DFT results

Crystal  Symmetry  Case  Theory  Remark  Result
LaNiGe2Si  I4mm  -  hybrid DFT (HSE06)  -  calculated energy band gap 0.00 eV
ordered GaAs0.4Sb0.6  R-3m  -  DFT-LDA  -  electronic density of states near the Fermi level (within about 0.2 eV) 0.472 states/eV per atom
SrAgO2  P4/mmm  -0.8% [001] uniaxial strain  SevenNet-l3i5 (machine-learned potential)  -  lowest zone-centre optic mode frequency (negative when imaginary) 85.85 1/cm
Y3O  P6322  -  DFT (PBEsol)  -  electrical resistivity at 300 K 77.6 micro-ohm cm
Sc2GeS4  R-3m  -  DFT-LDA  -  calculated energy band gap 0.00 eV
CuAlSe2  P42/m  +2.25% biaxial strain in the (001) plane, other dimensions held  hybrid DFT (HSE06)  without LO-TO splitting  highest-frequency Γ mode without LO–TO splitting 440 1/cm
Cd2HgMgSSe3  Pm  -  DFT (PBEsol)  -  formation energy per atom -0.66 eV per atom
ordered Ge0.1Si0.9  Imm2  -  PET-OMAD-S (machine-learned potential)  -  G_Hill 49.34 GPa; Young's modulus (Voigt–Reuss–Hill average) 124.1 GPa; VRH Poisson's ratio 0.258; Vickers hardness predicted by an empirical model 7.450 GPa; aggregate compressional wave velocity VP 7.533 km s⁻¹; polycrystalline transverse sound velocity 4.301 km s⁻¹